{"formula": "Zr3Mo4Se14", "sg": "P312, No. 149", "xc": "r²SCAN+rVV10", "average volume per atom [Å³ per atom]": 23.8}